## TaWO5 (Amm2, #38), lattice parameters set to RuWO5 values
DFT-r2SCAN results
DOS near E_F (about ±0.2 eV): 0.309 states/eV per atom

## LuYAl2O6 (R32, #155)
HSE06@PBE results
calculated band gap: 7.08 eV

## Cd4Sb2O (I4/mmm, #139)
DFT-PBE results
DOS near E_F (about ±0.2 eV): 0.282 states/eV per atom

## Fe2Ni (Cmme, #67)
rSCAN results
remark: doubtful: it includes the strain energy of another functional's geometry
formation enthalpy: 0.02 eV atom⁻¹